Relaxed structures from a DFT study of Be at the Σ3 (112)[1-10] symmetric tilt grain boundary in bcc Mo

They can include metastable forms and reference structures, such as a clean host or a free molecule. Learned potentials proposed many of the starting structures, and made any amorphous part.

A periodic cell (1 Be and 119 Mo atoms), relaxed in r2SCAN with the first 18 atoms held:
120
Lattice="8.9117 0 0 4.4559 8.186 0 0 0 25.8702" pbc="T T T"
Mo 2.228 0.467 0
Mo 6.684 0.467 0
Mo 2.228 3.196 0
Mo 6.684 3.196 0
Mo 6.684 5.924 0
Mo 11.14 5.924 0
Mo 4.456 2.271 1.358
Mo 8.912 2.271 1.358
Mo 4.456 5 1.358
Mo 8.912 5 1.358
Mo 4.456 7.728 1.358
Mo 8.912 7.728 1.358
Mo 4.456 2.271 24.513
Mo 8.912 2.271 24.513
Mo 4.456 5 24.513
Mo 8.912 5 24.513
Mo 4.456 7.728 24.513
Mo 8.912 7.728 24.513
Mo 2.227 1.375 2.617
Mo 6.684 1.375 2.618
Mo 6.684 4.103 2.615
Mo 11.139 4.103 2.616
Mo 6.684 6.832 2.616
Mo 11.139 6.832 2.615
Mo 4.455 0.453 3.905
Mo 8.91 0.452 3.91
Mo 4.455 3.181 3.906
Mo 8.911 3.184 3.905
Mo 4.455 5.908 3.904
Mo 8.91 5.906 3.909
Mo 2.223 2.279 5.189
Mo 6.684 2.28 5.19
Mo 6.681 5.01 5.19
Mo 11.139 5.01 5.189
Mo 6.682 7.735 5.189
Mo 11.137 7.735 5.189
Mo 4.454 1.375 6.485
Mo 8.911 1.377 6.473
Mo 4.455 4.104 6.484
Mo 8.91 4.092 6.498
Mo 4.455 6.835 6.48
Mo 8.911 6.83 6.479
Mo 2.234 0.475 7.771
Mo 6.677 0.474 7.771
Mo 2.219 3.203 7.771
Mo 6.691 3.202 7.772
Mo 6.687 5.927 7.769
Mo 11.135 5.926 7.77
Mo 4.453 7.745 9.036
Mo 4.455 2.303 9.051
Mo 8.911 2.254 9.111
Mo 4.455 5.018 9.052
Mo 8.91 5.038 9.067
Mo 8.911 7.745 9.053
Mo 2.23 1.373 10.335
Mo 6.678 1.374 10.336
Mo 6.681 4.106 10.335
Mo 11.138 4.105 10.336
Mo 6.638 6.854 10.353
Mo 11.18 6.852 10.353
Be 8.91 0.468 11.474
Mo 4.453 0.47 11.563
Mo 4.452 3.227 11.588
Mo 8.909 3.194 11.594
Mo 8.909 5.933 11.59
Mo 4.453 5.959 11.588
Mo 2.206 2.246 12.903
Mo 6.695 2.244 12.901
Mo 6.678 4.99 12.943
Mo 11.134 4.989 12.943
Mo 6.657 7.714 12.928
Mo 11.156 7.715 12.928
Mo 8.907 0.436 14.161
Mo 4.451 0.436 14.27
Mo 4.452 3.151 14.283
Mo 8.907 3.188 14.29
Mo 4.451 5.884 14.297
Mo 8.907 5.915 14.285
Mo 2.213 1.345 15.531
Mo 6.691 1.345 15.531
Mo 2.223 4.073 15.539
Mo 6.681 4.072 15.539
Mo 6.675 6.808 15.527
Mo 11.141 6.808 15.528
Mo 4.453 2.264 16.811
Mo 8.909 2.259 16.797
Mo 4.454 4.995 16.825
Mo 8.909 5.005 16.825
Mo 4.453 7.725 16.799
Mo 8.909 7.732 16.817
Mo 2.225 0.45 18.097
Mo 6.683 0.45 18.097
Mo 2.223 3.178 18.102
Mo 6.685 3.178 18.102
Mo 6.68 5.908 18.1
Mo 11.14 5.908 18.1
Mo 4.454 1.358 19.391
Mo 8.91 1.353 19.39
Mo 4.454 4.084 19.391
Mo 8.91 4.083 19.388
Mo 4.455 6.818 19.393
Mo 8.91 6.817 19.395
Mo 2.225 2.265 20.684
Mo 6.682 2.265 20.685
Mo 6.682 4.995 20.686
Mo 11.138 4.996 20.686
Mo 6.681 7.722 20.685
Mo 11.138 7.722 20.685
Mo 4.454 0.444 21.968
Mo 8.91 0.445 21.966
Mo 4.455 3.172 21.968
Mo 8.91 3.171 21.967
Mo 4.454 5.899 21.966
Mo 8.91 5.899 21.967
Mo 2.228 1.369 23.254
Mo 6.684 1.369 23.254
Mo 6.683 4.097 23.255
Mo 11.139 4.097 23.255
Mo 6.683 6.827 23.255
Mo 11.139 6.827 23.255

A periodic cell (1 Be and 119 Mo atoms), relaxed in r2SCAN with the first 18 atoms held:
120
Lattice="8.9117 0 0 4.4559 8.186 0 0 0 25.8702" pbc="T T T"
Mo 2.228 0.467 0
Mo 6.684 0.467 0
Mo 2.228 3.196 0
Mo 6.684 3.196 0
Mo 6.684 5.924 0
Mo 11.14 5.924 0
Mo 4.456 2.271 1.358
Mo 8.912 2.271 1.358
Mo 4.456 5 1.358
Mo 8.912 5 1.358
Mo 4.456 7.728 1.358
Mo 8.912 7.728 1.358
Mo 4.456 2.271 24.513
Mo 8.912 2.271 24.513
Mo 4.456 5 24.513
Mo 8.912 5 24.513
Mo 4.456 7.728 24.513
Mo 8.912 7.728 24.513
Mo 2.227 1.368 2.619
Mo 6.684 1.371 2.617
Mo 6.684 4.1 2.616
Mo 11.139 4.101 2.618
Mo 6.683 6.826 2.615
Mo 11.14 6.826 2.621
Mo 4.454 0.445 3.906
Mo 8.911 0.445 3.905
Mo 4.452 3.175 3.903
Mo 8.913 3.175 3.903
Mo 4.457 5.906 3.903
Mo 8.908 5.906 3.903
Mo 2.225 2.267 5.179
Mo 6.681 2.266 5.189
Mo 6.682 4.994 5.191
Mo 11.137 4.986 5.197
Mo 6.682 7.726 5.192
Mo 11.137 7.722 5.184
Mo 4.459 1.361 6.474
Mo 8.905 1.36 6.474
Mo 4.447 4.092 6.472
Mo 8.916 4.092 6.472
Mo 4.451 6.814 6.475
Mo 8.913 6.814 6.475
Mo 6.683 0.441 7.765
Mo 2.225 0.452 7.754
Mo 2.227 3.151 7.803
Mo 6.682 3.18 7.765
Mo 6.682 5.901 7.767
Mo 11.138 5.929 7.775
Mo 4.462 2.272 9.032
Mo 8.901 2.271 9.032
Mo 4.453 4.997 9.041
Mo 8.91 4.997 9.041
Mo 4.496 7.754 9.067
Mo 8.866 7.755 9.066
Mo 6.68 1.336 10.32
Be 2.225 1.356 10.302
Mo 2.223 4.075 10.313
Mo 6.68 4.067 10.328
Mo 6.68 6.793 10.32
Mo 11.136 6.794 10.327
Mo 4.41 3.129 11.545
Mo 8.946 3.127 11.546
Mo 4.446 0.429 11.575
Mo 8.91 0.429 11.572
Mo 4.448 5.891 11.577
Mo 8.909 5.892 11.575
Mo 2.222 2.261 12.905
Mo 6.677 2.259 12.92
Mo 6.676 4.968 12.917
Mo 11.132 4.986 12.925
Mo 6.676 7.729 12.886
Mo 11.133 7.714 12.921
Mo 4.45 0.472 14.278
Mo 8.905 0.473 14.277
Mo 4.448 3.199 14.276
Mo 8.907 3.201 14.276
Mo 4.45 5.926 14.283
Mo 8.903 5.926 14.284
Mo 2.223 1.361 15.525
Mo 6.679 1.365 15.525
Mo 6.678 4.089 15.534
Mo 11.135 4.09 15.531
Mo 6.678 6.826 15.527
Mo 11.135 6.822 15.535
Mo 4.451 2.29 16.818
Mo 8.91 2.291 16.818
Mo 4.454 5.02 16.819
Mo 8.906 5.019 16.819
Mo 4.453 7.75 16.819
Mo 8.908 7.75 16.819
Mo 2.225 0.465 18.1
Mo 6.681 0.464 18.1
Mo 2.225 3.191 18.099
Mo 6.681 3.192 18.101
Mo 6.681 5.921 18.102
Mo 11.137 5.92 18.102
Mo 4.453 1.369 19.395
Mo 8.91 1.369 19.395
Mo 4.454 4.098 19.394
Mo 8.909 4.099 19.395
Mo 4.454 6.827 19.395
Mo 8.909 6.826 19.394
Mo 2.225 2.275 20.686
Mo 6.681 2.275 20.686
Mo 6.682 5.004 20.686
Mo 11.137 5.004 20.686
Mo 6.681 7.732 20.685
Mo 11.137 7.732 20.686
Mo 4.454 0.45 21.968
Mo 8.911 0.45 21.968
Mo 4.455 3.179 21.968
Mo 8.91 3.179 21.969
Mo 4.454 5.907 21.968
Mo 8.91 5.907 21.968
Mo 2.228 1.373 23.256
Mo 6.683 1.372 23.256
Mo 6.684 4.101 23.256
Mo 11.14 4.101 23.256
Mo 6.684 6.829 23.256
Mo 11.14 6.83 23.256

A periodic cell (1 Be and 119 Mo atoms), relaxed in r2SCAN with the first 18 atoms held:
120
Lattice="8.9117 0 0 4.4559 8.186 0 0 0 25.8702" pbc="T T T"
Mo 2.228 0.467 0
Mo 6.684 0.467 0
Mo 2.228 3.196 0
Mo 6.684 3.196 0
Mo 6.684 5.924 0
Mo 11.14 5.924 0
Mo 4.456 2.271 1.358
Mo 8.912 2.271 1.358
Mo 4.456 5 1.358
Mo 8.912 5 1.358
Mo 4.456 7.728 1.358
Mo 8.912 7.728 1.358
Mo 4.456 2.271 24.513
Mo 8.912 2.271 24.513
Mo 4.456 5 24.513
Mo 8.912 5 24.513
Mo 4.456 7.728 24.513
Mo 8.912 7.728 24.513
Mo 2.228 1.375 2.616
Mo 6.683 1.374 2.616
Mo 6.683 4.103 2.615
Mo 11.139 4.103 2.615
Mo 6.683 6.832 2.616
Mo 11.139 6.832 2.615
Mo 4.454 0.453 3.902
Mo 8.909 0.452 3.902
Mo 4.454 3.181 3.905
Mo 8.91 3.181 3.905
Mo 4.453 5.909 3.904
Mo 8.91 5.909 3.903
Mo 2.224 2.276 5.188
Mo 6.681 2.279 5.189
Mo 6.681 5.006 5.187
Mo 11.136 5.009 5.189
Mo 6.681 7.734 5.187
Mo 11.136 7.735 5.19
Mo 4.454 1.376 6.482
Mo 8.908 1.376 6.481
Mo 4.452 4.104 6.478
Mo 8.909 4.105 6.478
Mo 4.456 6.835 6.479
Mo 8.906 6.834 6.479
Mo 2.225 0.471 7.769
Mo 6.681 0.47 7.77
Mo 2.225 3.201 7.77
Mo 6.68 3.199 7.777
Mo 6.681 5.926 7.776
Mo 11.137 5.925 7.782
Mo 4.455 2.295 9.049
Mo 8.905 2.295 9.048
Mo 4.447 5.026 9.052
Mo 8.912 5.025 9.052
Mo 4.453 7.755 9.056
Mo 8.905 7.756 9.056
Mo 2.22 1.38 10.349
Mo 6.678 1.371 10.344
Mo 6.678 4.093 10.341
Mo 6.678 6.823 10.334
Mo 2.222 4.08 10.351
Mo 11.133 6.84 10.35
Mo 4.416 0.497 11.61
Mo 8.936 0.497 11.609
Mo 4.43 3.194 11.598
Mo 8.922 3.196 11.6
Mo 4.445 5.927 11.582
Mo 8.908 5.927 11.582
Be 2.218 2.195 12.94
Mo 6.675 2.241 12.943
Mo 11.13 4.927 12.94
Mo 6.674 5.003 12.94
Mo 6.674 7.683 12.941
Mo 11.132 7.713 12.941
Mo 4.417 0.453 14.27
Mo 8.933 0.453 14.271
Mo 4.431 3.153 14.275
Mo 8.919 3.151 14.274
Mo 4.442 5.887 14.287
Mo 8.907 5.888 14.287
Mo 2.219 1.348 15.531
Mo 6.676 1.341 15.536
Mo 2.22 4.045 15.518
Mo 6.677 4.066 15.536
Mo 6.676 6.792 15.544
Mo 11.132 6.809 15.526
Mo 4.454 2.267 16.827
Mo 8.903 2.266 16.828
Mo 4.445 4.997 16.823
Mo 8.912 4.995 16.822
Mo 4.452 7.724 16.82
Mo 8.905 7.725 16.82
Mo 2.224 0.447 18.107
Mo 6.679 0.444 18.105
Mo 2.224 3.176 18.103
Mo 6.679 3.175 18.098
Mo 6.68 5.901 18.1
Mo 11.135 5.899 18.09
Mo 4.453 1.356 19.392
Mo 8.908 1.356 19.392
Mo 4.451 4.084 19.395
Mo 8.909 4.084 19.395
Mo 4.455 6.815 19.395
Mo 8.905 6.814 19.394
Mo 2.224 2.262 20.686
Mo 6.68 2.265 20.686
Mo 6.68 4.992 20.686
Mo 11.136 4.995 20.685
Mo 6.68 7.72 20.687
Mo 11.136 7.721 20.684
Mo 4.454 0.442 21.97
Mo 8.909 0.441 21.97
Mo 4.453 3.171 21.967
Mo 8.91 3.171 21.968
Mo 4.453 5.899 21.969
Mo 8.909 5.899 21.97
Mo 2.227 1.369 23.256
Mo 6.683 1.368 23.256
Mo 6.683 4.097 23.257
Mo 11.139 4.096 23.256
Mo 6.683 6.826 23.255
Mo 11.138 6.825 23.256

A periodic cell (1 Be and 120 Mo atoms), relaxed in r2SCAN with the first 18 atoms held:
121
Lattice="8.9117 0 0 4.4559 8.186 0 0 0 25.8702" pbc="T T T"
Mo 2.228 0.467 0
Mo 6.684 0.467 0
Mo 2.228 3.196 0
Mo 6.684 3.196 0
Mo 6.684 5.924 0
Mo 11.14 5.924 0
Mo 4.456 2.271 1.358
Mo 8.912 2.271 1.358
Mo 4.456 5 1.358
Mo 8.912 5 1.358
Mo 4.456 7.728 1.358
Mo 8.912 7.728 1.358
Mo 4.456 2.271 24.513
Mo 8.912 2.271 24.513
Mo 4.456 5 24.513
Mo 8.912 5 24.513
Mo 4.456 7.728 24.513
Mo 8.912 7.728 24.513
Mo 2.227 1.37 2.603
Mo 6.682 1.371 2.603
Mo 6.682 4.099 2.603
Mo 11.138 4.099 2.603
Mo 6.682 6.827 2.603
Mo 11.138 6.828 2.603
Mo 4.452 0.445 3.884
Mo 8.908 0.446 3.885
Mo 4.452 3.172 3.885
Mo 8.908 3.174 3.883
Mo 4.452 5.901 3.885
Mo 8.908 5.9 3.886
Mo 2.223 2.266 5.162
Mo 6.678 2.265 5.162
Mo 6.679 4.995 5.16
Mo 11.135 4.995 5.161
Mo 6.68 7.724 5.16
Mo 11.133 7.723 5.16
Mo 4.451 1.363 6.449
Mo 8.907 1.359 6.44
Mo 4.451 4.086 6.449
Mo 8.907 4.089 6.444
Mo 4.451 6.815 6.441
Mo 8.907 6.823 6.444
Mo 2.225 0.451 7.734
Mo 6.676 0.451 7.734
Mo 2.224 3.182 7.734
Mo 6.678 3.182 7.733
Mo 6.682 5.908 7.731
Mo 11.132 5.907 7.732
Mo 4.449 2.274 9.025
Mo 8.905 2.276 8.995
Mo 4.449 4.997 9.014
Mo 8.905 5.021 8.985
Mo 4.45 7.706 8.967
Mo 8.905 7.744 9.015
Mo 2.216 1.359 10.299
Mo 6.681 1.358 10.298
Mo 2.231 4.092 10.296
Mo 6.665 4.092 10.296
Mo 6.69 6.8 10.299
Mo 11.117 6.8 10.3
Mo 8.903 0.332 11.392
Mo 8.902 3.35 11.448
Mo 4.446 0.461 11.569
Mo 4.447 3.193 11.569
Mo 4.446 5.881 11.57
Mo 8.902 5.973 11.564
Be 8.902 1.767 12.935
Mo 2.244 2.242 12.938
Mo 6.647 2.239 12.94
Mo 6.687 4.997 12.938
Mo 11.115 4.996 12.938
Mo 6.67 7.712 12.938
Mo 11.132 7.711 12.939
Mo 4.445 0.455 14.303
Mo 4.446 3.186 14.304
Mo 4.446 5.874 14.301
Mo 8.902 5.967 14.308
Mo 8.902 3.344 14.428
Mo 8.902 0.327 14.477
Mo 2.214 1.355 15.575
Mo 6.68 1.355 15.575
Mo 2.23 4.09 15.579
Mo 6.664 4.089 15.578
Mo 6.689 6.796 15.574
Mo 11.116 6.797 15.574
Mo 4.449 2.27 16.848
Mo 8.905 2.272 16.879
Mo 4.449 4.994 16.859
Mo 8.905 5.017 16.889
Mo 4.449 7.703 16.905
Mo 8.905 7.74 16.857
Mo 2.224 0.447 18.138
Mo 6.675 0.447 18.138
Mo 2.223 3.178 18.138
Mo 6.677 3.179 18.139
Mo 6.681 5.904 18.141
Mo 11.131 5.904 18.141
Mo 4.45 1.36 19.423
Mo 8.907 1.356 19.432
Mo 4.45 4.083 19.423
Mo 8.906 4.086 19.429
Mo 4.451 6.813 19.431
Mo 8.906 6.821 19.428
Mo 2.223 2.265 20.711
Mo 6.678 2.264 20.71
Mo 6.679 4.994 20.712
Mo 11.135 4.994 20.712
Mo 6.681 7.722 20.712
Mo 11.134 7.723 20.712
Mo 4.452 0.443 21.987
Mo 8.908 0.444 21.986
Mo 4.453 3.17 21.986
Mo 8.908 3.172 21.988
Mo 4.452 5.899 21.986
Mo 8.909 5.899 21.986
Mo 2.227 1.368 23.268
Mo 6.682 1.369 23.269
Mo 6.682 4.098 23.268
Mo 11.139 4.097 23.269
Mo 6.683 6.826 23.268
Mo 11.138 6.826 23.268

A slab (1 Be and 119 Mo atoms), relaxed in r2SCAN with the first 18 atoms held:
120
Lattice="8.9117 0 0 4.4559 8.186 0 0 0 37.14" pbc="T T F"
Mo 4.454 2.361 16.59
Mo 8.91 2.361 16.59
Mo 4.454 5.09 16.59
Mo 8.91 5.09 16.59
Mo 4.454 7.818 16.59
Mo 8.91 7.818 16.59
Mo 2.226 0.507 17.919
Mo 6.682 0.507 17.919
Mo 2.226 3.236 17.919
Mo 6.682 3.236 17.919
Mo 6.682 5.965 17.919
Mo 11.138 5.965 17.919
Mo 4.454 2.205 19.281
Mo 8.91 2.205 19.281
Mo 4.454 4.934 19.281
Mo 8.91 4.934 19.281
Mo 4.454 7.663 19.281
Mo 8.91 7.663 19.281
Mo 4.452 0.482 6.511
Mo 8.908 0.482 6.511
Mo 4.452 3.211 6.511
Mo 8.908 3.211 6.511
Mo 4.452 5.94 6.511
Mo 8.908 5.939 6.511
Mo 2.225 1.407 7.586
Mo 6.68 1.407 7.586
Mo 6.68 4.136 7.586
Mo 11.136 4.136 7.586
Mo 6.68 6.864 7.586
Mo 11.136 6.864 7.586
Mo 4.454 2.392 8.878
Mo 8.91 2.392 8.879
Mo 4.454 5.121 8.879
Mo 8.91 5.121 8.879
Mo 4.454 7.849 8.879
Mo 8.91 7.849 8.879
Mo 2.227 0.547 10.158
Mo 6.682 0.547 10.158
Mo 2.227 3.275 10.158
Mo 6.682 3.275 10.158
Mo 6.683 6.004 10.158
Mo 11.138 6.004 10.158
Mo 4.454 1.45 11.486
Mo 8.91 1.45 11.486
Mo 4.455 4.179 11.486
Mo 8.91 4.179 11.486
Mo 4.454 6.908 11.486
Mo 8.91 6.908 11.486
Mo 2.226 2.341 12.752
Mo 6.682 2.341 12.752
Mo 6.682 5.07 12.752
Mo 11.138 5.07 12.752
Mo 6.682 7.798 12.752
Mo 11.138 7.798 12.752
Mo 4.455 0.536 14.034
Mo 8.91 0.536 14.034
Mo 4.455 3.264 14.035
Mo 8.91 3.264 14.035
Mo 4.455 5.993 14.035
Mo 8.911 5.993 14.035
Mo 2.226 1.451 15.311
Mo 6.683 1.451 15.311
Mo 6.682 4.18 15.311
Mo 11.138 4.179 15.311
Mo 6.683 6.909 15.311
Mo 11.138 6.908 15.311
Mo 2.226 1.327 20.532
Mo 6.683 1.325 20.534
Mo 2.226 4.053 20.534
Mo 6.682 4.054 20.532
Mo 6.682 6.785 20.538
Mo 11.138 6.784 20.533
Mo 4.456 0.4 21.829
Mo 8.909 0.399 21.829
Mo 4.454 3.127 21.832
Mo 8.911 3.127 21.832
Mo 4.452 5.854 21.83
Mo 8.911 5.854 21.829
Mo 2.227 2.224 23.109
Mo 6.683 2.229 23.103
Mo 6.683 4.955 23.104
Mo 11.139 4.96 23.102
Mo 6.683 7.68 23.097
Mo 11.139 7.683 23.106
Mo 4.455 1.303 24.398
Mo 8.911 1.303 24.398
Mo 4.453 4.035 24.396
Mo 8.914 4.035 24.396
Mo 4.459 6.766 24.396
Mo 8.909 6.766 24.396
Mo 2.227 3.14 25.649
Mo 2.228 0.411 25.673
Mo 6.683 0.409 25.657
Mo 6.683 3.13 25.666
Mo 6.683 5.864 25.667
Mo 11.139 5.858 25.675
Mo 4.457 2.24 26.982
Mo 8.909 2.24 26.981
Mo 4.447 4.965 26.984
Mo 8.918 4.965 26.984
Mo 4.446 7.687 26.988
Mo 8.92 7.687 26.988
Mo 2.227 1.322 28.192
Mo 6.683 1.349 28.268
Mo 2.228 4.042 28.294
Mo 6.683 4.081 28.257
Mo 6.684 6.783 28.274
Mo 11.139 6.837 28.281
Mo 4.466 3.121 29.547
Mo 8.897 3.122 29.548
Mo 4.389 0.405 29.554
Mo 8.977 0.406 29.553
Mo 4.429 5.831 29.554
Mo 8.937 5.831 29.555
Be 2.225 2.273 30.372
Mo 6.683 2.153 30.634
Mo 6.681 4.886 30.625
Mo 11.139 4.892 30.614
Mo 6.683 7.575 30.614
Mo 11.14 7.706 30.62

A slab (1 Be and 120 Mo atoms), relaxed in r2SCAN with the first 18 atoms held:
121
Lattice="8.9117 0 0 4.4559 8.186 0 0 0 37.14" pbc="T T F"
Mo 4.454 2.361 16.59
Mo 8.91 2.361 16.59
Mo 4.454 5.09 16.59
Mo 8.91 5.09 16.59
Mo 4.454 7.818 16.59
Mo 8.91 7.818 16.59
Mo 2.226 0.507 17.919
Mo 6.682 0.507 17.919
Mo 2.226 3.236 17.919
Mo 6.682 3.236 17.919
Mo 6.682 5.965 17.919
Mo 11.138 5.965 17.919
Mo 4.454 2.205 19.281
Mo 8.91 2.205 19.281
Mo 4.454 4.934 19.281
Mo 8.91 4.934 19.281
Mo 4.454 7.663 19.281
Mo 8.91 7.663 19.281
Mo 4.452 0.482 6.511
Mo 8.908 0.482 6.511
Mo 4.452 3.211 6.511
Mo 8.908 3.211 6.511
Mo 4.452 5.939 6.511
Mo 8.908 5.939 6.511
Mo 2.224 1.407 7.586
Mo 6.68 1.407 7.586
Mo 6.68 4.135 7.586
Mo 11.136 4.136 7.586
Mo 6.68 6.864 7.586
Mo 11.136 6.864 7.586
Mo 4.454 2.392 8.879
Mo 8.91 2.392 8.879
Mo 4.454 5.121 8.879
Mo 8.91 5.121 8.879
Mo 4.454 7.849 8.879
Mo 8.91 7.849 8.879
Mo 2.226 0.547 10.158
Mo 6.682 0.547 10.158
Mo 2.226 3.275 10.158
Mo 6.682 3.275 10.158
Mo 6.682 6.004 10.158
Mo 11.138 6.004 10.158
Mo 4.454 1.45 11.486
Mo 8.91 1.45 11.486
Mo 4.454 4.179 11.486
Mo 8.91 4.179 11.486
Mo 4.454 6.908 11.486
Mo 8.91 6.908 11.486
Mo 2.226 2.341 12.752
Mo 6.682 2.341 12.752
Mo 6.682 5.07 12.752
Mo 11.138 5.07 12.752
Mo 6.682 7.799 12.752
Mo 11.138 7.799 12.752
Mo 4.454 0.536 14.035
Mo 8.91 0.536 14.034
Mo 4.454 3.264 14.035
Mo 8.91 3.265 14.035
Mo 4.454 5.993 14.034
Mo 8.91 5.993 14.035
Mo 2.226 1.451 15.311
Mo 6.682 1.451 15.311
Mo 6.682 4.18 15.311
Mo 11.138 4.18 15.311
Mo 6.682 6.908 15.311
Mo 11.138 6.908 15.311
Mo 2.227 1.325 20.533
Mo 6.681 1.325 20.533
Mo 2.227 4.055 20.535
Mo 6.681 4.056 20.535
Mo 6.682 6.784 20.532
Mo 11.137 6.783 20.532
Mo 4.454 0.398 21.83
Mo 8.91 0.397 21.828
Mo 4.454 3.127 21.831
Mo 8.91 3.126 21.83
Mo 4.453 5.857 21.829
Mo 8.91 5.857 21.83
Mo 2.225 2.228 23.102
Mo 6.684 2.228 23.102
Mo 6.683 4.955 23.098
Mo 11.137 4.955 23.098
Mo 6.682 7.685 23.105
Mo 11.138 7.686 23.105
Mo 4.454 1.304 24.399
Mo 8.911 1.309 24.398
Mo 4.455 4.032 24.398
Mo 8.911 4.038 24.395
Mo 4.454 6.762 24.393
Mo 8.91 6.765 24.4
Mo 2.226 0.41 25.659
Mo 6.682 0.411 25.659
Mo 2.227 3.142 25.662
Mo 6.682 3.141 25.662
Mo 6.689 5.868 25.668
Mo 11.132 5.868 25.668
Mo 4.454 2.231 26.991
Mo 8.91 2.245 26.973
Mo 4.454 4.963 26.983
Mo 8.91 4.959 26.994
Mo 4.454 7.68 26.964
Mo 8.91 7.696 27
Mo 2.226 1.356 28.26
Mo 6.682 1.356 28.26
Mo 2.226 4.084 28.27
Mo 6.683 4.085 28.27
Mo 6.697 6.804 28.259
Mo 11.123 6.804 28.26
Mo 8.909 0.339 29.473
Mo 4.454 3.103 29.549
Mo 4.453 5.801 29.54
Mo 4.453 0.366 29.587
Mo 8.909 3.118 29.607
Mo 8.909 5.854 29.564
Mo 6.666 4.913 30.638
Mo 11.154 4.913 30.639
Mo 2.21 2.174 30.665
Mo 6.696 2.172 30.666
Mo 6.609 7.689 30.663
Mo 11.212 7.689 30.662
Be 8.911 1.359 31.558

A slab (1 Be and 119 Mo atoms), relaxed in r2SCAN with the first 18 atoms held:
120
Lattice="8.9117 0 0 4.4559 8.186 0 0 0 37.14" pbc="T T F"
Mo 4.454 2.361 16.59
Mo 8.91 2.361 16.59
Mo 4.454 5.09 16.59
Mo 8.91 5.09 16.59
Mo 4.454 7.818 16.59
Mo 8.91 7.818 16.59
Mo 2.226 0.507 17.919
Mo 6.682 0.507 17.919
Mo 2.226 3.236 17.919
Mo 6.682 3.236 17.919
Mo 6.682 5.965 17.919
Mo 11.138 5.965 17.919
Mo 4.454 2.205 19.281
Mo 8.91 2.205 19.281
Mo 4.454 4.934 19.281
Mo 8.91 4.934 19.281
Mo 4.454 7.663 19.281
Mo 8.91 7.663 19.281
Mo 4.454 0.464 6.512
Mo 4.451 3.2 6.521
Mo 8.908 3.203 6.532
Mo 4.454 5.889 6.534
Mo 8.908 6.021 6.525
Be 8.907 0.589 6.773
Mo 2.236 1.436 7.595
Mo 6.668 1.435 7.596
Mo 6.707 4.144 7.59
Mo 11.11 4.144 7.589
Mo 6.615 6.907 7.591
Mo 11.202 6.906 7.591
Mo 8.91 2.356 8.85
Mo 4.453 2.395 8.886
Mo 4.455 5.097 8.871
Mo 8.909 5.152 8.864
Mo 8.91 7.849 8.877
Mo 4.453 7.822 8.95
Mo 2.227 0.554 10.165
Mo 6.682 0.554 10.164
Mo 2.218 3.279 10.162
Mo 6.69 3.279 10.163
Mo 6.691 6 10.158
Mo 11.129 6 10.157
Mo 4.454 1.446 11.48
Mo 8.911 1.455 11.496
Mo 4.454 4.179 11.48
Mo 8.91 4.172 11.471
Mo 4.455 6.911 11.474
Mo 8.911 6.911 11.489
Mo 2.223 2.345 12.753
Mo 6.685 2.345 12.753
Mo 6.68 5.077 12.753
Mo 11.141 5.077 12.753
Mo 6.683 7.799 12.75
Mo 11.137 7.799 12.75
Mo 4.454 0.538 14.035
Mo 8.91 0.532 14.03
Mo 4.454 3.265 14.034
Mo 8.91 3.27 14.037
Mo 4.455 5.992 14.04
Mo 8.91 5.992 14.031
Mo 2.227 1.452 15.311
Mo 6.683 1.452 15.31
Mo 6.683 4.18 15.313
Mo 11.137 4.18 15.313
Mo 6.684 6.91 15.315
Mo 11.137 6.909 15.315
Mo 2.226 1.325 20.534
Mo 6.683 1.325 20.534
Mo 2.227 4.054 20.534
Mo 6.682 4.054 20.534
Mo 6.683 6.783 20.534
Mo 11.138 6.783 20.534
Mo 4.455 0.398 21.832
Mo 8.911 0.397 21.833
Mo 4.455 3.126 21.832
Mo 8.911 3.126 21.832
Mo 4.455 5.854 21.832
Mo 8.911 5.855 21.832
Mo 2.228 2.226 23.103
Mo 6.683 2.226 23.103
Mo 6.684 4.955 23.103
Mo 11.139 4.955 23.103
Mo 6.683 7.683 23.104
Mo 11.14 7.684 23.103
Mo 4.456 1.303 24.397
Mo 8.912 1.303 24.397
Mo 4.456 4.032 24.397
Mo 8.912 4.032 24.397
Mo 4.456 6.76 24.398
Mo 8.912 6.76 24.397
Mo 2.228 0.408 25.661
Mo 6.684 0.407 25.661
Mo 2.228 3.136 25.661
Mo 6.684 3.136 25.661
Mo 6.684 5.865 25.661
Mo 11.14 5.865 25.661
Mo 4.456 2.234 26.988
Mo 8.912 2.234 26.988
Mo 4.456 4.963 26.988
Mo 8.912 4.963 26.988
Mo 4.456 7.692 26.988
Mo 8.912 7.692 26.988
Mo 2.228 1.351 28.266
Mo 6.684 1.351 28.266
Mo 2.228 4.08 28.266
Mo 6.684 4.08 28.266
Mo 6.684 6.809 28.266
Mo 11.14 6.808 28.266
Mo 4.455 0.367 29.558
Mo 8.912 0.367 29.558
Mo 4.456 3.096 29.558
Mo 8.911 3.096 29.558
Mo 4.455 5.824 29.558
Mo 8.912 5.824 29.558
Mo 2.228 2.171 30.636
Mo 6.684 2.173 30.636
Mo 6.684 4.899 30.635
Mo 11.14 4.902 30.636
Mo 6.684 7.63 30.636
Mo 11.14 7.628 30.636
